DFT results

r²SCAN predicts that hexagonal Cr4AuGaC2 (P-6m2, #187) has a real part of the relative permittivity at 633 nm of -3.2 and an Im(ε) at 633 nm of 20.
r²SCAN gives trigonal YAl2Si2 (P-3m1, #164) a real part of the relative permittivity at 633 nm of 7.2 and an Im(ε) at 633 nm of 15.
r2SCAN+rVV10 gives tetragonal MgIn15Bi4 (P4/mmm, #123) a real part of the relative permittivity at 633 nm of -31 and an Im(ε) at 633 nm of 24.
r²SCAN predicts that orthorhombic La2CuAu (Amm2, #38) has a real part of the relative permittivity at 633 nm of -9.6 and an Im(ε) at 633 nm of 12.
r²SCAN gives CaMgPtGa (Amm2) a real part of the relative permittivity at 633 nm of -6.1 and an Im(ε) at 633 nm of 12.
r2SCAN+rVV10 gives tetragonal La2Y4Sb3N2 (I4/mmm, #139) a real part of the relative permittivity at 633 nm of 8.2 and an Im(ε) at 633 nm of 6.2.
r²SCAN predicts that monoclinic Y2Ta3Si4 (P21/c, #14) has a real part of the relative permittivity at 633 nm of 4.6 and an Im(ε) at 633 nm of 19.
r2SCAN+rVV10 gives monoclinic NbTe2 (C2/m) a real part of the relative permittivity at 633 nm of 5.3 and an Im(ε) at 633 nm of 13.
r²SCAN predicts that WRh5 (Amm2) has a real part of the relative permittivity at 633 nm of -11 and an Im(ε) at 633 nm of 43.
r²SCAN predicts that rhombohedral LaNi4ZnGa2 (R-3m, #166) has a real part of the relative permittivity at 633 nm of -8.7 and an Im(ε) at 633 nm of 17.
r²SCAN gives Y2GeSi (P21/m) a real part of the relative permittivity at 633 nm of 6.5 and an Im(ε) at 633 nm of 13.
r²SCAN gives MnRuRhAl (F-43m) a real part of the relative permittivity at 633 nm of 0.80 and an Im(ε) at 633 nm of 24.